Calculated properties

Calculations on holes in SrAgScSe₃ (P2₁/m, no. 11) with HSE06 + spin-orbit coupling yield a thermoelectric power at 300 K and a carrier density of 1e+18 cm⁻³ of 458 μV K⁻¹, a thermoelectric power at 300 K and a carrier density of 1e+19 cm⁻³ of 265 μV K⁻¹, a thermoelectric power at 300 K and a carrier density of 1e+20 cm⁻³ of 108 μV K⁻¹ and a thermoelectric power at 300 K and a carrier density of 1e+21 cm⁻³ of 19 μV K⁻¹.

With r²SCAN+U, we obtain for Y₂CoRhO₆ (P2₁/c, no. 14) an electron polaron coupling constant α of 1.82, a polaron binding energy for electrons of 102 meV, a polaron mass for electrons of 2.7 m_0 and an average ħω_LO of 55 meV.